First-principles data

sphalerite-type cadmium(II) telluride, +1.2% biaxial strain parallel to (001)
functional: DFT (PBEsol)
density ρ: 5.758 g/cc
average nearest-neighbor distance: 2.823 angstrom
minimum first-shell distance around Te: 2.823 angstrom
longest Te–neighbour distance in the first coordination sphere: 2.823 angstrom
lattice strain Δd/d0 of the (001) planes: -1.634 %
observed: unstrained CdTe (cubic, F-43m): density 5.86 g/cm³